Computed values

DFT (r2SCAN) gives orthorhombic Zr2Ni3Si4 (No. 64) a bare plasma frequency ωpl of 3.08 eV, a √⟨v_F²⟩ of 3.76 ×10⁵ m/s, an electrical resistivity times electron MFP of 20.8 ×10⁻¹⁶ Ω m², a minimum plasma frequency of 2.35 eV, a maximum plasma frequency of 3.54 eV and a ρ0λ along the best axis of 15.2 ×10⁻¹⁶ Ω m². DFT (r2SCAN) gives trigonal ScPd2InGa2 (No. 164) a bare plasma frequency ωpl of 5.66 eV, a √⟨v_F²⟩ of 6.73 ×10⁵ m/s, an electrical resistivity times electron MFP of 10.9 ×10⁻¹⁶ Ω m², a minimum plasma frequency of 5.64 eV, a maximum plasma frequency of 5.70 eV and a ρ0λ along the best axis of 10.8 ×10⁻¹⁶ Ω m². DFT (r2SCAN) predicts that rhombohedral LaTi2Zn9 (No. 166) has a bare plasma frequency ωpl of 2.72 eV, a √⟨v_F²⟩ of 3.50 ×10⁵ m/s, an electrical resistivity times electron MFP of 25.5 ×10⁻¹⁶ Ω m², a minimum plasma frequency of 2.04 eV, a maximum plasma frequency of 3.00 eV and a ρ0λ along the best axis of 21.1 ×10⁻¹⁶ Ω m². DFT (r2SCAN) gives AgPtAsO6 (P-31c) a bare plasma frequency ωpl of 0.84 eV, a √⟨v_F²⟩ of 1.26 ×10⁵ m/s, an electrical resistivity times electron MFP of 95.0 ×10⁻¹⁶ Ω m², a minimum plasma frequency of 0.68 eV, a maximum plasma frequency of 0.91 eV and a ρ0λ along the best axis of 82.8 ×10⁻¹⁶ Ω m².